First-principles data

Calculations on the B_N–Si_B pair in h-BN (at the measured lattice, charge 0, spin 1/2, about Cs symmetry, nucleus: N with 3 B at 1.45 to 1.46 Å, 3.18 Å from the atom with the most spin) with PBEsol on HSE06 geometries yield an isotropic ¹⁴N hyperfine coupling a of 2.27 MHz, an axial ¹⁴N hyperfine coupling b (A∥ = a + 2b) of 0.88 MHz, a quadrupole coupling eQVzz/h of ¹⁴N of -0.09 MHz and a net spin on the atom (in its Voronoi cell) of 0.016 electrons.
Calculations on Sb_N in AlN (charge -1, spin 1/2, about Cs symmetry, nucleus: N with 4 Al at 1.86 to 1.93 Å, 1.93 Å from the atom with the most spin) with HSE yield an isotropic ¹⁴N hyperfine coupling a of 26.1 MHz, an axial ¹⁴N hyperfine coupling b (A∥ = a + 2b) of 1.42 MHz, a quadrupole coupling eQVzz/h of ¹⁴N of -0.72 MHz, a field-gradient asymmetry η of 0.36, a net spin on the atom (in its Voronoi cell) of 0.038 electrons and a net s spin on the atom (in its PAW sphere) of 0.008 electrons.
Calculations on Sc on Ga's site next to a vacancy of Ga in wurtzite GaN [P63mc] (charge 0, spin 3/2, about Cs symmetry, nucleus: N with 3 Ga at 1.94 to 1.95 Å, 3.61 Å from the atom with the most spin) with r2SCAN on HSE06 geometries (remark: in a test radical the isotropic part was over 25% off the all-electron value) yield an isotropic ¹⁴N hyperfine coupling a of 19.4 MHz and an axial ¹⁴N hyperfine coupling b (A∥ = a + 2b) of 11.8 MHz.
With HSE, we obtain for the C_N–Si_N pair in β-Si3N4 (charge +1, spin 1/2, on the N site with 3 Si at a mean 1.73 Å and the N site with 3 Si at a mean 1.73 Å, about C1 symmetry, nucleus: N with 3 Si at 1.69 to 1.75 Å, 3.04 Å from the atom with the most spin) (remark: this charge is never the stable one) an isotropic ¹⁴N hyperfine coupling a of 19.0 MHz, an axial ¹⁴N hyperfine coupling b (A∥ = a + 2b) of 4.99 MHz, a quadrupole coupling eQVzz/h of ¹⁴N of -1.76 MHz, a field-gradient asymmetry η of 0.08, a net spin on the atom (in its Voronoi cell) of 0.091 electrons and a net s spin on the atom (in its PAW sphere) of 0.007 electrons.